| Crystal | Space group | Case | Functional | Remark | Result |
|---|---|---|---|---|---|
| MoNi₂S₂Se₄ | P3m1 | - | hybrid DFT (HSE06) | - | density of electronic states g(E) within roughly 0.2 eV on either side of the Fermi level 0.354 states/eV per atom |
| RuCoSb₂ | P2₁/m | - | DFT (PBEsol) | - | E_form -0.17 eV atom⁻¹ |
| USn | R-3m | +2.4% uniaxial strain along [0001] | hybrid DFT (HSE06) | doubtful: it relaxed to a cell whose proportions differ from the given one's by over 8% | net magnetization 1.08 μB per atom |
| Mg2CuAlS4 | I-42m | - | mTASK | doubtful | hole effective mass (harmonic mean over directions) 5.175 mₑ |
| MoV₂O₈ | Cmm2 | -1.5% [100] uniaxial strain | TASK | - | hole effective mass (harmonic mean over directions) 2.037 mₑ |
| Cd₃BeTeSe₃ | R3m | - | DFT (r2SCAN) | - | hole effective mass (harmonic mean over directions) 0.360 mₑ |
| Co4PtPd4 | I4/mmm | - | DFT (r2SCAN) | - | net magnetization 1.03 μB per atom |
| Cr₃WNb₄N₄ | Amm2 | +1% [100] uniaxial strain | DFT (PBEsol) | - | average volume per atom 11.3 Å3/atom |
| LaGaAsBi | C2221 | - | PET-MAD-S 1.6 (machine-learned potential) | - | Voigt–Reuss–Hill shear modulus 31.76 GPa; polycrystalline Young's modulus (Hill) 81.02 GPa; Poisson's ratio ν_H in the Hill approximation 0.276; isotropic aggregate V_P 3.657 km/s; transverse sound velocity v_t of the polycrystalline aggregate 2.035 km/s; θ_D from elastic constants 225.9 K |
| K2NaGeOF5 | I4mm | +2.25% biaxial strain in the (110) plane, other dimensions held | GW (G₀W₀@r2SCAN) | - | calculated smallest direct gap 7.146 eV |
| ZnHg₂MgTe₄ | P-4m2 | - | hybrid DFT (HSE06) | - | unit-cell parameter a 4.550 Å; length of lattice vector c 12.86 Å; volumetric mass density 6.248 g/cm^3; average nearest-neighbor distance ⟨d_NN⟩ 2.763 Å; shortest center-to-vertex distance in the Hg coordination polyhedron 2.831 Å; longest Hg–neighbour distance in the first coordination sphere 2.833 Å |
| BeLi₂SiTe₄ | P1 | - | HSE12s | doubtful: it includes the strain energy of another functional's geometry | relative energy vs. I-4 ordering 116.9 meV/atom |